First-principles data

We ran DFT-r2SCAN on P on As's site in zinc-blende GaAs [F-43m] (neutral) and found that its P off-centering distance d_off is 0.00 Å.
When the P_{N} defect in β-silicon nitride (6h N site, charge +1, 1 unpaired electron) is calculated with DFT-r2SCAN, the P off-centering distance d_off is 0.17 Å.
We ran DFT-r2SCAN on the P_{In} defect in InAs (indium(III) arsenide) (net charge +2 e) and found that its P off-centering distance d_off is 0.00 Å.